Calculated properties

compound, space group, functional, average QTAIM charge of Li [e], average QTAIM charge of Tl [e], average QTAIM charge of Rh [e], average QTAIM charge of F [e]
LiTl2Rh3F12, "R-3m, no. 166", r²SCAN, 0.92, 0.91, 1.68, -0.65